Computed values

With r²SCAN, we obtain for Mg2P2O7·2H2O (space group Imm2, No. 44) a volume of 10.0 Å³/atom.
With r²SCAN, we obtain for Cd3AsI3 (space group Pm, No. 6) a volume of 38.1 Å³/atom.
Calculations on Hf3Zr2BSb3 (space group P63/mcm, No. 193) with r2SCAN+rVV10 yield a volume of 19.5 Å³/atom.
Calculations on Li3AgGe (space group P-6m2, No. 187) with r2SCAN+rVV10 yield a net moment of 0.00 μB/atom.
With r²SCAN, we obtain for ZrTa5B6C4 (space group R-3m, No. 166) a net moment of 0.00 μB/atom.
Calculations on PbMn2ZrO6 (space group Pmc21, No. 26) (transition: Curie) with PBE yield an energy of disordered spins above the order of 54 meV per spin, a share of their size that disordered spins keep of 95 % and a change of pressure as the spins disorder of -1.4 GPa.
With HSE06, we obtain for CsRbBe2O3 (space group C2/m, No. 12) a calculated band gap of 3.75 eV.
In experiments on FeOF (rutile, P42/mnm), the density is 4.53 g/cm³ (directly observed density). With PBE, we obtain for iron oxyfluoride (FeOF) (space group Pmn21, No. 31) a density of 4.29 g/cm³ and a cohesive energy of 4.58 eV/atom.
Calculations on FeOCl-type titanium nitride bromide with r2SCAN+rVV10 yield a shear modulus of 35 GPa and a Young's modulus of 86 GPa.
Calculations on ZrIn2 (space group I41/amd, No. 141) with r²SCAN yield a net moment of 0.00 μB/atom.
With r²SCAN, we obtain for olivine-type Mg2SnS4 a volume of 21.9 Å³/atom.
With r2SCAN+rVV10, we obtain for RbHgScF6 (space group Pmmm, No. 47) (no spin) an energy of formation of -3.11 eV/atom.
With r²SCAN, we obtain for CsLaHf2S6 (space group P-31m, No. 162) a net moment of 0.00 μB/atom.
With r²SCAN, we obtain for K2PtSb2 (space group Cmmm) a net moment of 0.00 μB/atom.
Calculations on Nb3Mo3Os2 (space group R32) with r²SCAN yield a volume of 16.2 Å³/atom.
With r2SCAN+rVV10, we obtain for Tl2Cd3Te4 (space group P-3m1, No. 164) a volume of 33.9 Å³/atom.
With r²SCAN, we obtain for Ca2Bi2Se2S3 (space group R-3m, No. 166) a volume of 26.8 Å³/atom.
Calculations on LuPtSn (space group P-62m) with PBEsol yield an energy of formation of -1.07 eV/atom.
Calculations on NaY2F7 (space group Cmc21, No. 36) with PBE yield a calculated least direct gap of 6.88 eV.
With HSE06, we obtain for CaBeF4 (space group I41/amd) a volume of 12.2 Å³/atom.
Calculations on YRhSn (space group P-62m, No. 189) with r2SCAN+rVV10 yield a bulk modulus of 120 GPa.
Calculations on HfVF6 (space group Fm-3m) with a test of r2SCAN+U's magnetic order (no splitting calculated) yield a mean altermagnetic splitting in HSE06 of 0.000 eV.
With PBE, we obtain for SrLaDyMgS5 (space group Cmc21, No. 36) a density of 4.47 g/cm³.
With r2SCAN+U, we obtain for KNa2FeF6 (space group Fm-3m) a volume of 16.5 Å³/atom.